Computed values

crystal & space group & system & method & remark & result \\
\hline
Ga₂O₃ with an amorphous structure & - & O atom (bonded to 3 Ga; 2.55 Å from the defect) at interstitial H (charge -1; as H on metal; nearest metals Ga at 1.6 Å, Ga at 1.7 Å, Ga at 2.5 Å, Ga at 2.6 Å and Ga at 3.2 Å) & DFT (r2SCAN) & not checked against measurements; a learned potential made the glass; usually not the lowest form at this charge; without the cell's charged background, about 0.2 eV higher per unit of positive charge; with the core hole its sign may differ & initial-state oxygen 1s core-electron binding energy minus its mean value in the film without defects -0.26 eV; initial-state O 1s core-level shift (CLS) from the same atom's binding energy in the pristine structure -0.27 eV \\
otherwise H-passivated (110) surface of Si & - & band of the antisymmetric deformation of SiH3 bonded to Ge (2 modes per cell) at the reacting site before the step SiH3* → SiH* + H2(g) (at two bonded surface atoms (Ge-SiH3 and Ge-H)), supercell cross-section 1.3 nm² & r2SCAN+rVV10 & - & harmonic vibrational frequency (intensity-weighted average) 939 cm⁻¹; ω_harm (D in place of H) 673 cm⁻¹ \\
clean W(110) & - & N atom (in C8H24N4Ta; bonded to 2 C and Ta, and to W of the surface; one of 3 alike) of reacted Ta(NMe2)5 (split into C8H24N4Ta (on W) and C2H6N (on W)), 0.88 nm⁻² coverage & r2SCAN ΔSCF on r2SCAN+rVV10 geometries & not checked against measurements; other products may be lower & shift in nitrogen 1s binding energy from the mean value for inequivalent nitrogen atoms bonded to 2 C and Ta in gaseous pentakis(dimethylamino)tantalum, after addition of the adsorbate-free surface's work function 0.65 eV; initial-state part of the N 1s shift (relative to N bonded to 2 C and Ta in gaseous Ta(NMe2)5, the mean over its unlike such atoms, after adding the adsorbate-free surface's work function) 2.70 eV; final-state (screening) part of the N 1s shift (relative to N bonded to 2 C and Ta in gaseous Ta(NMe2)5, the mean over its unlike such atoms, after adding the adsorbate-free surface's work function) -2.05 eV \\
amorphous SiO2 of low density & - & one CO molecule, at one cell's bottleneck, in a ring of 10 Si and 10 O atoms, centred 2.86 Å from the nearest atom of the undisturbed glass, closest contact O to O 2.92 Å, at the transition state & r2SCAN+rVV10 & the glass is a bond-switching model & highest harmonic frequency from the guest-only partial Hessian 2190 cm⁻¹; 2nd highest harmonic frequency of the guest (host atoms fixed) 130 cm⁻¹; harmonic wavenumber ν̃ of the 3rd highest guest mode in a rigid glass matrix 130 cm⁻¹; 4th highest harmonic frequency of the guest (host atoms fixed) 80 cm⁻¹; 5th highest harmonic frequency of the guest (host atoms fixed) 50 cm⁻¹ \\
the reaction CH3C(C)CCH3* → CH3C(C)CCH2* + H* on Ru(0001) & - & - & rev-vdW-DF2 & this method missed its lab check & intrinsic activation energy of the surface step, from the adsorbed reactant 0.33 eV \\
oxygen vacancy in amorphous InGaZnO₄ (cooling rate 270 K/ps) & - & - & DD-PBE0 & a learned potential made the glass; not checked against measurements & σ(E_m) for long-range migration from the deepest site, over samples, q = +2 0.32 eV \\
unsupported (111) nanosheet comprising 3 cationic layers of m-HfO₂ (P21/c) & - & after in-plane lattice relaxation, areas referred to the as-cut slab, bare surfaces & one-shot HSE06 on r2SCAN+rVV10 orbitals and geometries & not checked against measurements & surface energy γ (mean of both faces) 1.2 J/m2; relative energy with the bulk monoclinic (P21/c) phase set to zero 623.6 meV per cation \\
near-interfacial oxygen vacancy in the Al₂O₃/Al₀.₂₅Ga₀.₇₅N(0001) system & - & 2.7 Å into amorphous Al₂O₃ from interface 1 (Ga face, (0001), of Al₀.₂₅Ga₀.₇₅N), site bonded to 4 Al & hybrid DFT (HSE06) & one site in one model; this method missed its lab check & isotropic hyperfine coupling constant A_iso of the 27Al nucleus with the most spin density, charge state +1 268.8 MHz \\
amorphous Si₃N₄ surface with 4.3 NH₂ and 4.3 NH groups per nm² & - & Zr atom (bonded to 3 N and 5 C, and to N of the surface) of intact adsorbed ZrCp(NMe2)3, 0.86 nm⁻² coverage & r2SCAN ΔSCF on r2SCAN+rVV10 geometries & not checked against measurements; one small patch, and a learned potential made the glass; the surface is metastable, as it has a lower form; partly dissociated, with a bond stretched by over 18%; a bond of the surface opens; less sure for a transition metal in a compound & core-level Zr 3d5/2 binding-energy shift (relative to Zr bonded to 3 N and 5 C in gaseous ZrCp(NMe2)3) 0.08 eV; initial-state part of the Zr 3d5/2 shift (relative to Zr bonded to 3 N and 5 C in gaseous ZrCp(NMe2)3) 1.02 eV; final-state (screening) part of the Zr 3d5/2 shift (relative to Zr bonded to 3 N and 5 C in gaseous ZrCp(NMe2)3) -0.94 eV \\
the reaction NH2* → NH* + H* on Si-terminated C49-TiSi2(021) (axes a < c < b) & - & - & harmonic transition-state theory on RPBE//rev-vdW-DF2 & - & 200 °C forward rate constant, log10(k/s⁻¹) 0.9; 300 °C forward rate constant, log10(k/s⁻¹) 3.0; 400 °C forward rate constant, log10(k/s⁻¹) 4.5; log10 of the reverse reaction rate per site in s⁻¹ at unit coverages and 300 °C 4.1 \\
HfSiO₄/Si(001) & - & O atom (bonded to 2 Si at 1.61 to 1.64 Å with an angle of 134°; 0.8 Å into the amorphous HfSiO4 from the interface) in a stack & HSE06 ΔSCF & atoms' shifts narrowly missed their lab check; one small model of the interface & core-level shift (CLS) of O 1s from its mean binding energy at interior sites of the amorphous HfSiO₄ 0.53 eV \\
F migration (inward) at CoSi₂(111) (Si termination) & - & 10.1 F/nm² adlayer (5/cell), weakest-bound atom, subsurface ≤ 2.58 Å deep → 2.58–5.16 Å deep, most stable site of each range, rest on the surface & BEEF-vdW on rescaled rev-vdW-DF2 geometries & not checked against measurements; the thin clean slab is slightly more stable with its upper planes slid; a whole plane shifted sideways, so it may depend on the slab's size; metastable, as a structure with a displaced host atom lies lower & overall electronic energy barrier (w/o ZPVE) 0.49 eV \\
bare, unpassivated (110) NiAl & - & Cl atom (in Cl3Ge; bonded to Ge, and to Al of the surface; one of 2 alike) of reacted GeCl4 (split into Cl3Ge (on Al and Ni) and Cl (on Al and Ni)), 1.08 nm⁻² coverage & PBEsol ΔSCF on r2SCAN+rVV10 geometries & not checked against measurements; other products may be lower & Cl 2p3/2 CLS vs. Ge-bonded Cl in gas-phase GeCl₄ (WF of the adsorbate-free surface added) -2.97 eV \\
an adlayer of atomic Cl on Al-terminated Al3Ta(110) & - & 1.4 nm² cell & r2SCAN+rVV10//rev-vdW-DF2 & not checked against measurements; the surface itself rearranges; may be far too high, as forms that rebuild the surface were set aside & average formation energy per adsorbed species at 12.9 per square nanometre, relative to Cl₂ in the gas phase -1.87 eV \\
clean Si(001)-2×1 with its top two layers of Ge & - & neutral Al atom on Si's site, periodic surface cell, 2.36 nm² & r2SCAN+rVV10 & includes a rearrangement of the surface & mean length of the Al atom's bonds to the host (in the third atomic layer (under a dimer row)) 2.69 Å \\
Cu & Fm-3m & pair of substitutional tungsten (replacing copper) and interstitial nitrogen atoms, separated by 1.86 Å, 4 host atoms adjacent to both, 5 Cu around N, 108-site supercell & PBEsol on rescaled r2SCAN geometries & not checked against measurements & E_bind (> 0 attractive, < 0 repulsive) 1.316 eV \\
bare TiN(100) & - & reaction HfCl4 → HfCl3* + Cl*, 1.16 nm² cell, gas at 10 Pa & transition-state theory on rev-vdW-DF2//r2SCAN+rVV10 & this method missed its lab check on sticking probabilities; the product can fall back, so it assumes a further step that takes 1 s & log10(net TOF / s⁻¹) at 150 °C, without competing reactions -15.7; log10(net TOF / s⁻¹) at 250 °C, without competing reactions -12.4; log10(net TOF / s⁻¹) at 350 °C, without competing reactions -10.2; log10(net TOF / s⁻¹) at 450 °C, without competing reactions -8.6 \\
MoO2(acac)2 adsorbed on Mo(111) & - & acac: acetylacetonate & RPBE//rev-vdW-DF2 & the same calculation in rev-vdW-DF2 missed its lab check; some starts fell apart, so it may be short-lived & adsorption energy, with more negative values meaning stronger binding -3.30 eV; formation energy relative to Mo(s), CH₄(g), H₂O(g) and H₂(g) 8.96 eV \\
hydrolysis of the Si–N bond in the silicon nitride cluster model SiF₃-NH₂ by water in aqueous solution & - & neat H₂O, associative path, 3 added explicit H₂O & ωB97M-V/SMD//B3LYP-D4 & this method missed its lab check; in ωB97M-V/SMD it lies below a neighboring minimum, so is no barrier from that side & relative free energy of the second transition structure (H transfer) at 25 °C, with the sum of the isolated reactants set to zero 15.6 kJ mol⁻¹; free energy at 25 °C of the third activated complex (2 hydrogen transfers) with the separated reactants taken as zero 13.1 kJ mol⁻¹ \\
reaction Ir(acac)* → Ir* + acac* on Ir(211) & - & acac: acetylacetonate & optB88-vdW//rev-vdW-DF2 & this method puts whole depositions too far uphill & Δ_rE for separately adsorbed species -0.15 eV \\
amorphous Si₂N₂O at surface coverages of 1.7 nm⁻² for NH₂, 3.4 nm⁻² for OH and 3.4 nm⁻² for NH & - & band of the symmetric Si-N stretch of NH bonded to two Si (one mode per cell), supercell cross-section 1.2 nm² & rev-vdW-DF2 & one small patch, and a learned potential made the glass & ⟨d⟩ of the stretching bonds 1.724 Å \\
OH-terminated amorphous Al₂O₃ (7.2 OH nm⁻²) & - & reaction O-[C3H9Si]* + MoO2Br2 → O-MoO2Br* + [C3H9Si]Br at a full inhibitor layer of (dimethylamino)trimethylsilane (bound by SiMe3(NMe2) + H* → SiC3H9* + C2H7N; 2.7 per nm²), less one molecule per cell,, simulation cell cross-section 1.11 nm² & r2SCAN+rVV10 & one patch of a glass that a learned potential made; the slab has a lower form & d(Si–Br) of the reacting pair at the TS 2.62 Å; d(Mo–O) of the reacting pair at the TS 1.90 Å; d(Si–O) of the reacting pair at the TS 2.12 Å; d(Mo–Br) of the reacting pair at the TS 2.77 Å \\
an extra Hf atom in amorphous W2N & - & relaxed from the largest voids, mean over sites & PBEsol on r2SCAN geometries & not checked against measurements; a learned potential made the glass & heat of solution relative to bulk Hf -1.61 eV \\
an O vacancy holding one H in amorphous In-Zn oxide (In:Zn = 5:1) & - & mean over 3 sites with 4 In around the site & hybrid DFT (HSE06) & a learned potential made the glass; not checked against measurements; in r2SCAN it would probably ionise first at most sites & lowest elementary-step migration energy of metal-bound H to another metal, charge +1 1.54 eV \\
amorphous In-Ga-Zn oxide (In:Ga:Zn = 1:3:2) & - & O atom (neighbours Ga at 1.90 Å (which has 4 O), Ga at 2.04 Å (5 O), Zn at 2.05 Å (4 O); 2.38 Å from the defect) at an O vacancy (charge +2; the missing O was bonded to 2 In, 1 Ga and 1 Zn; nearest metals In at 2.1 Å, Ga at 2.2 Å, Zn at 2.5 Å, Zn at 3.6 Å and In at 3.6 Å) & r2SCAN ΔSCF & not checked against measurements; a learned potential made the glass; without the cell's charged background, about 0.2 eV higher per unit of positive charge & O 1s core-level shift (CLS) from the mean O binding energy in the pristine film 0.14 eV \\